DFT results

1. magnesium chromite(310) surface in Fd-3m: r2SCAN+U+rVV10 (remark: may be polar) E<sub>surf</sub> 2.29 J/m²